Simulation summary

r2SCAN meta-GGA gives a Zn atom (with a share of the trapped electrons; neighbours O at 1.95, 1.99 and 2.08 Å; nearest metal Zn at 2.48 Å; 1.68 Å from the defect) at an O vacancy (charge 0; the missing O was bonded to 4 Zn; nearest metals Zn at 1.6 Å, Zn at 1.7 Å, Zn at 1.8 Å, Zn at 2.4 Å and Zn at 3.4 Å) in amorphous In-Zn oxide (In:Zn = 1:2) (remark: such values missed their lab check; a learned potential made the glass; the sign means little, as η is near 1) an electric quadrupole interaction constant C_Q(⁶⁷Zn) of -16.9 MHz and an EFG asymmetry parameter η of 0.87.
PBEsol ΔSCF on r2SCAN+rVV10 geometries predicts that a surface Co atom (bonded to H and 9 Co, and to B of the adsorbate; 0.1 Å above the adsorbate-free surface's top heavy atom; one of 2 alike) beside the adsorbed product of the step BH3 → BH2* + H* on bare Co(0001) (coverage 1.19 per nm²) (remark: its lab check passed, but had no case like this; the product may have lower forms; about the mean of a spin-split line) has a Co 2p3/2 relative binding energy (substrate line set to zero) of -0.12 eV.
r2SCAN with semicore states predicts that a Ga atom (bonded to 5 O at 1.86 to 2.25 Å) in amorphous In-Ga oxide (In:Ga = 1:1) (defect-free, quenched sample 6) (remark: such values missed their lab check; a learned potential made the glass) has a gallium-71 quadrupolar coupling C_Q of -16.9 MHz.
r2SCAN+rVV10 on rev-vdW-DF2 geometries gives an ordered monolayer of the phosphonic acid C6H6F9O3P (R-PO(OH)2 → RPO3H* + H*, R = 1H,1H,2H,2H-perfluorohexyl, H* on a surface anion) on pristine m-HfO₂(001) (remark: this kind of calculation missed its lab check; at one density or more, protons moved, so the layer isn't quite the equation's product; at one density or more, includes a rearrangement of the surface) a most favourable monolayer density in terms of energy per molecule (of 1.9, 2.53 and 3.79) of 1.90 molecules/nm².
RPBE//rev-vdW-DF2 gives the reaction Ir(EtCp)(chd)* → Ir(cyclo[CH2CHCHCHCHCH])(EtCp)* + H* on Ir(111) precovered with 5.6 CO per nm² (1.61 nm² cell, chd: 1,3-cyclohexadiene) a transition-state destabilization relative to the clean surface, both energies referenced to the gas (positive = less stable) of 0.97 eV.
HSE06 on r2SCAN geometries gives an O atom (bonded to 2 In and 1 Ga; 3.17 Å from the defect) at interstitial H (charge +1; as a hydroxyl; nearest metals In at 2.6 Å, In at 2.6 Å, In at 2.8 Å, Ga at 2.8 Å and Ga at 3.0 Å) in amorphous oxide of In and Ga in the atomic ratio 2:1 (remark: such values missed their lab check; a learned potential made the glass) a ¹⁷O quadrupolar coupling constant C_Q of 5.68 MHz.
optB88-vdW//rev-vdW-DF2 gives the reaction Ru(cymene)(tmm)* → Ru(cymene)* + tmm* on Ru(0001) precovered with 3.8 NH per nm² (1.59 nm² cell, cymene: p-cymene, tmm: trimethylenemethane) (remark: the same calculation in rev-vdW-DF2 missed its lab check on clean surfaces' barriers; the path may rise further; only an estimate, as no saddle converged) an Ea from the adsorbed reactant of 1.29 eV and an ETS − E(gas-phase reactant) of 0.34 eV.
ωB97M-V with measured sublimation enthalpies and rev-vdW-DF2's formation energy of the solid predicts that the reaction Ni(CH2CHCH2)2(g) + 2 Si2H6(g) → NiSi2(s) + 2 SiH3CH2CHCH2(g) + 3 H2(g) (remark: this method missed its lab check) has a ΔrH(298 K) of -3.70 eV.
ωB97M-V//r2SCAN+rVV10 gives the etch reaction AlF3(s) + Htfac(g) → AlF2(tfac)(g) + HF(g) (tfac = trifluoroacetylacetonate) of solid AlF₃ in R-3c (remark: only r2SCAN+rVV10 has a lab check's verdict) an overall energy of reaction per atom etched of 2.20 eV.
BEEF-vdW on rescaled rev-vdW-DF2 geometries gives Sn substituting for one Ti atom at a depth of 0.8 Å in Si/Ti-terminated TiSi(210) (axes b < c < a, Sn relaxes off the site) (remark: the same calculation in rev-vdW-DF2 missed its lab check on pure metals) a substitution energy E_sub (Sn from solid α-Sn, Ti to solid Ti) of 2.24 eV and an impurity segregation energy, E(this site) − E(same site type 5.1 Å deep) of -2.42 eV.
PBEsol on HSE06 geometries gives a substitutional Al impurity at the Y site neighboring an O vacancy in cubic Y₂O₃ in Ia3̄ (charge +1, spin 1/2, on the Y site with 6 O at a mean 2.28 Å, about C1 symmetry, nucleus: Y with 5 O at 2.21 to 2.37 Å, with the most spin) (remark: hardly checked against measurements for such a metal; the orbital term is left out, and may be large; the isotropic part lacks core polarization) an isotropic hyperfine constant a of yttrium-89 of -85.6 MHz and an A_dip(⁸⁹Y) (A∥ = A_iso + 2A_dip) of -5.46 MHz.
r2SCAN meta-GGA predicts that O trapped at a vacancy of Ti in TiTaN2 in I41/amd (O next to 1 Ti and 2 Ta and 3 N, including the vacancy's formation, O taken from O2 gas, removed Ti referred to the pure element) (remark: not checked against measurements; the real crystal is probably full of vacancies, unlike this ideal one) has a solution energy E_sol excluding zero-point energy of 0.91 eV and a heat of solution with zero-point correction of 0.98 eV.
r2SCAN+rVV10 on rescaled r2SCAN geometries gives interstitial N in TiB2 in P6/mmm (under 1 bar of N2, if no compound forms) (remark: not checked against measurements) a log₁₀ ceq (dissolved N atoms per host atom, T = 100 °C) of -66.5, a log₁₀ ceq (dissolved N atoms per host atom, T = 400 °C) of -38.7 and a log₁₀ ceq (dissolved N atoms per host atom, T = 800 °C) of -25.7.
r2SCAN meta-GGA gives a freestanding 2.95-nm-thick (001)-oriented thin film of tetragonal niobium arsenide (NbAs) in I4₁md (asymmetric slab of 20 atomic layers, Nb-terminated top surface with an ordered N adlayer at 8.3 atoms/nm², T = 300 K, transport along the lower-conductance in-plane <100> direction, projected onto atomic spheres) a G_surf/G_total (ballistic, surface states having over 75% of their weight within 5 Å of the surface) of 40 %.
DD-PBE0 on HSE06 geometries predicts that a substitutional Ga impurity at the Hf site neighboring a substitutional Ta impurity at the Hf site in hafnium zirconium oxide (HfZrO₄) in Pc (polar o-phase, (001) planes stacked Hf/Zr/Hf/Zr, q = -1, spin state S = 1/2, local symmetry ~C1) has a total spin population on the Ga atoms of 0.00 electrons, a total spin population on the Hf atoms of 0.01 electrons, a total spin population on the O atoms of 0.23 electrons, a total spin population on the Ta atoms of 0.68 electrons and a total spin population on the Zr atoms of 0.08 electrons.
transition-state theory with Eckart tunneling on PBE0-D3(BJ)//ωB97X-D3(BJ) gives the gas-phase oxidative addition Pt(acac)2 + CH3OH → PtH(CH3O)(acac)2 (acac: acetylacetonate) (remark: the same calculation in ωB97M-V missed its lab check on rates; may be far slower at low pressure) a log10 of the high-pressure-limit rate constant (cm³ molecule⁻¹ s⁻¹) at 100 °C of -40.3, a log10 of the high-pressure-limit rate constant (cm³ molecule⁻¹ s⁻¹) at 200 °C of -34.8, a log10 of the high-pressure-limit rate constant (cm³ molecule⁻¹ s⁻¹) at 300 °C of -31.1 and a log10 of the high-pressure-limit rate constant (cm³ molecule⁻¹ s⁻¹) at 400 °C of -28.5.
r2SCAN meta-GGA gives In at the Σ5 (210)[001] symmetric tilt grain boundary in fcc Rh (substituting on the most compressed Rh site, one solute atom per 0.81 nm²) (remark: this method missed its lab check) an impurity segregation energy with respect to the substitutional position in bulk Rh (negative = attractive) of -0.13 eV.
r2SCAN+rVV10 gives the etch step *GaF2 + *O + HF(g) + H2O(g) → *GaF2-F + *O-H + H2O(g) (HF splitting its H-F bond over GaF2 and O, with H2O as the proton's relay) on fluorinated (010) surface of β-Ga₂O₃, with terminal and bridging F at 2.9 and 8.7 nm⁻² respectively (at a site with one Ga that starts bonded to F at 1.75, F at 1.99, O at 1.87, O at 1.87 and O at 2.05 Å, 1.37 nm² cell) (remark: not checked against measurements; a barrierless path may exist; a higher saddle may lie on the way; the product is barely a minimum; the surface is metastable, as it has a lower form) a backward activation energy Ea,b (adsorbed products as reference) of 0.00 eV.
HSE06 hybrid DFT gives an As interstitial in B-Ta₂O₅ in C2/c (μi = μi(pure element) for every species) (remark: a lower state may be missing; an unsure finite-size correction; not checked against measurements) a formation energy (EF = Eg/2) of 0.29 eV.
r2SCAN on HSE06 geometries predicts that a substitutional Pt atom in diamond-cubic Ge in Fd3̄m (at the measured lattice, charge -1, spin 1/2, about Cs symmetry, nucleus: Ge with 4 Ge at 2.45 Å, 6.2 Å from the atom with the most spin, mean of 2 alike) (remark: sensitive to the k-mesh) has a N↑ − N↓ in the atom's Voronoi cell of 0.036 electrons.
HSE06 hybrid DFT predicts that a substitutional Ca impurity at the Al site neighboring a substitutional Sc impurity at the Al site in wurtzite AlN (charge +1, spin 1, about Cs symmetry, nucleus: N with 4 Al at 1.86 to 1.91 Å, 2.79 Å from the atom with the most spin, mean of 2 alike) has an isotropic hyperfine parameter A_iso of ¹⁴N of 2.17 MHz, a dipolar hyperfine coupling T of ¹⁴N (A∥ = A_iso + 2T) of 1.77 MHz, a CQ(¹⁴N) of -0.11 MHz, an EFG asymmetry parameter η of 0.78, a N↑ − N↓ in the atom's Voronoi cell of 0.061 electrons and a l = 0 projected spin population in the atom's PAW sphere of 0.002 electrons.
rev-vdW-DF2 predicts that Al(CH₃)₃ on Al/Ir-terminated IrAl(110) with 2.9 preadsorbed CH₂CHCH₂ per nm² (simulation cell of 1.02 nm² in the surface plane) (remark: this method missed its lab check on clean surfaces; a bond is so stretched that an adsorbate may be little more than its pieces; an adsorbed state may be short-lived; it may split as it lands) has an adsorption energy, with more negative values meaning stronger binding of -1.51 eV and a ΔE_ads relative to the clean surface (positive = weaker adsorption) of 0.31 eV.
G0W0@ωB97X-D3(BJ)//ωB97X-D3(BJ) gives gaseous AlH(NMe2)2 (name: bis(dimethylamido)hydridoaluminium) (remark: not checked against measurements) an electron binding energy of occupied level 2, numbered downward from the highest with degenerate levels taken together of 8.9 eV, an electron binding energy of occupied level 3, numbered downward from the highest with degenerate levels taken together of 11.4 eV, an electron binding energy of occupied level 4, numbered downward from the highest with degenerate levels taken together of 11.6 eV, an electron binding energy of occupied level 5, numbered downward from the highest with degenerate levels taken together of 12.9 eV, an electron binding energy of occupied level 6, numbered downward from the highest with degenerate levels taken together of 13.0 eV and an electron binding energy of occupied level 7, numbered downward from the highest with degenerate levels taken together of 13.3 eV.
r2SCAN+rVV10 + transition-state theory with a kT/h prefactor gives a near-interface V_O for SiO₂ on polar 4H-SiC faces, model 3 (0.6 Å into the amorphous SiO2 from interface 2, the C face, (000-1), of 4H-SiC against SiO2, total charge 0, reaction: Si-C + H2 → Si-H + H-C) (remark: one path at one site in one model; may include a change elsewhere in the stack; not checked against measurements) a log10(kf/s⁻¹) with zero-point energy correction at 125 °C of -22.9, a log10(kf/s⁻¹) with zero-point energy correction at 400 °C of -8.0, a common logarithm of the zero-point-corrected back-reaction rate in s⁻¹ at 125 °C of -13.6 and a common logarithm of the zero-point-corrected back-reaction rate in s⁻¹ at 400 °C of -2.5.